{"compound": "thermal ALD of Ni2Al3 on Al-terminated Ni2Al3(10-11) from Ni(iPr-amd)2, then AlH3(N(CH3)3)", "system": "doses: 10 Pa for 2 s then 100 Pa for 10 s, with 5 s purges, iPr-amd: N,N'-diisopropylacetamidinate", "method": "a mean-field microkinetic model on r2SCAN+rVV10//rev-vdW-DF2 (worse than guessing on published processes)", "remark": "this model missed its lab check; the precursor already loosens a ligand as it lands; the model has no sink for the precursor's carbon, so any that stays limits growth; saturation is unsure, as dense layers rebuild the surface; the cycles deposit an excess of the co-reactant's metal, with solid AlN favoured; the co-reactant alone keeps depositing its own metal", "net areal density of Al atoms added per cycle at 100 °C [atoms/nm²]": 34, "net areal density of Ni atoms added per cycle at 100 °C [atoms/nm²]": 0.0067, "net areal density of Al atoms added per cycle at 200 °C [atoms/nm²]": 5700, "net areal density of Ni atoms added per cycle at 200 °C [atoms/nm²]": 0.015}